When an indium–niobium defect pair (In(Hf)–Nb(Hf)) in monoclinic HfO2 (P21/c) (lowest formation energy configuration for each q) is calculated with DFT-HSE06 (remark: not checked against measurements), the lowest principal value of the elastic dipole (positive if it expands the crystal) (charge 0) is -3.0 eV, the middle principal value of the elastic dipole (positive if it expands the crystal) (charge 0) is -1.2 eV and the highest principal value of the elastic dipole (positive if it expands the crystal) (charge 0) is 1.2 eV.

When a boron–germanium defect pair (B(C)–Ge(Si)) in 4H-SiC (lowest formation energy configuration for each q) is calculated with DFT-HSE06 (remark: not checked against measurements), the lowest principal value of the elastic dipole (positive if it expands the crystal) (charge 0) is 4.3 eV, the middle principal value of the elastic dipole (positive if it expands the crystal) (charge 0) is 14.0 eV and the highest principal value of the elastic dipole (positive if it expands the crystal) (charge 0) is 14.4 eV.

We ran DD-r2SCAN on a silicon–vacancy defect pair (Si(As)–V(Ga)) in GaAs (lowest formation energy configuration for each q) (remark: the pair may not be bound) and found that its lowest principal value of the elastic dipole (positive if it expands the crystal) (charge -3, Fermi level at the valence band top) is -9.5 eV, its middle principal value of the elastic dipole (positive if it expands the crystal) (charge -3, Fermi level at the valence band top) is -3.5 eV and its highest principal value of the elastic dipole (positive if it expands the crystal) (charge -3, Fermi level at the valence band top) is -3.5 eV.

We ran DD-r2SCAN on C on N's site next to C on N's site in wurtzite AlN (P63mc) (in its lowest form at each charge) (remark: the spin is unsure; not checked against measurements) and found that its lowest principal value of the elastic dipole (positive if it expands the crystal) (charge +2, Fermi level at the valence band top) is 8.1 eV, its middle principal value of the elastic dipole (positive if it expands the crystal) (charge +2, Fermi level at the valence band top) is 13.1 eV and its highest principal value of the elastic dipole (positive if it expands the crystal) (charge +2, Fermi level at the valence band top) is 24.7 eV.

When Ca on Zr's site next to N on O's site in monoclinic ZrO2 (P21/c) (in its lowest form at each charge) is calculated with DFT-r2SCAN (remark: the supercell may bias an open shell's anisotropy; not checked against measurements), the lowest principal value of the elastic dipole (positive if it expands the crystal) (charge +1, Fermi level at the valence band top) is 9.3 eV, the middle principal value of the elastic dipole (positive if it expands the crystal) (charge +1, Fermi level at the valence band top) is 12.0 eV and the highest principal value of the elastic dipole (positive if it expands the crystal) (charge +1, Fermi level at the valence band top) is 17.0 eV.

We ran DD-r2SCAN on Cl on O's site next to Ge on Al's site in alpha-Al2O3 (R-3c) (in its lowest form at each charge) (remark: not checked against measurements) and found that its lowest principal value of the elastic dipole (positive if it expands the crystal) (charge 0) is 27.2 eV, its middle principal value of the elastic dipole (positive if it expands the crystal) (charge 0) is 38.9 eV and its highest principal value of the elastic dipole (positive if it expands the crystal) (charge 0) is 47.0 eV.

When a beryllium–magnesium defect pair (Be(C)–Mg(C)) in C (Fd-3m) (lowest formation energy configuration for each q) is calculated with DFT-r2SCAN, the lowest principal value of the elastic dipole (positive if it expands the crystal) (charge 0) is 22.0 eV, the middle principal value of the elastic dipole (positive if it expands the crystal) (charge 0) is 33.7 eV and the highest principal value of the elastic dipole (positive if it expands the crystal) (charge 0) is 33.7 eV.

When Ge on Si's site next to interstitial O in alpha-quartz SiO2 (P3221) (in its lowest form at each charge) is calculated with DD-r2SCAN (remark: not checked against measurements), the lowest principal value of the elastic dipole (positive if it expands the crystal) (charge -2, Fermi level at the valence band top) is 0.5 eV, the middle principal value of the elastic dipole (positive if it expands the crystal) (charge -2, Fermi level at the valence band top) is 10.1 eV and the highest principal value of the elastic dipole (positive if it expands the crystal) (charge -2, Fermi level at the valence band top) is 12.5 eV.

When a fluorine–tin defect pair (F(N)–Sn(Ga)) in GaN (lowest formation energy configuration for each q) is calculated with DD-r2SCAN (remark: the pair may not be bound; not checked against measurements), the lowest principal value of the elastic dipole (positive if it expands the crystal) (charge +3, Fermi level at the valence band top) is 9.2 eV, the middle principal value of the elastic dipole (positive if it expands the crystal) (charge +3, Fermi level at the valence band top) is 23.4 eV and the highest principal value of the elastic dipole (positive if it expands the crystal) (charge +3, Fermi level at the valence band top) is 23.4 eV.

We ran DFT-r2SCAN on the manganese interstitial (Mn(i)) in rutile SnO2 (lowest-energy structure on the migration pathway) (remark: the supercell may bias an open shell's anisotropy; not checked against measurements) and found that its lowest principal value of the elastic dipole (positive if it expands the crystal) (charge +2, Fermi level at the valence band top) is 10.4 eV, its middle principal value of the elastic dipole (positive if it expands the crystal) (charge +2, Fermi level at the valence band top) is 14.4 eV and its highest principal value of the elastic dipole (positive if it expands the crystal) (charge +2, Fermi level at the valence band top) is 19.5 eV.

When a gold–chromium defect pair (Au(Si)–Cr(i)) in Si (lowest formation energy configuration for each q) is calculated with DFT-HSE06 (remark: the spin is unsure), the lowest principal value of the elastic dipole (positive if it expands the crystal) (charge +1, Fermi level at the valence band top) is 5.5 eV, the middle principal value of the elastic dipole (positive if it expands the crystal) (charge +1, Fermi level at the valence band top) is 5.5 eV and the highest principal value of the elastic dipole (positive if it expands the crystal) (charge +1, Fermi level at the valence band top) is 9.1 eV.